## slab model of the antipolar orthorhombic Pbca Hf0.5Zr0.5O2 (211) surface (free-standing, 5 cation layers), uncapped, strained -3% along both in-plane axes, Hf and Zr each occupying every other cation plane, face indexed on a 10.0 × 5.2 × 5.1 Å lattice
r2SCAN+rVV10 results
remark: not checked against measurements
in-plane stress along the cell's 7.07 Å edge (of the equally strained bulk crystal, positive if tensile): -14.46 GPa
in-plane stress perpendicular to the cell's 7.07 Å edge (of the equally strained bulk crystal, positive if tensile): -14.78 GPa
in-plane shear stress magnitude along the cell's 7.07 Å edge (of the equally strained bulk crystal): 1.35 GPa
surface stress along the cell's 7.07 Å edge (positive if tensile): 4.69 N/m
surface stress perpendicular to the cell's 7.07 Å edge (positive if tensile): 6.73 N/m
magnitude of the shear surface stress along the cell's 7.07 Å edge: 0.22 N/m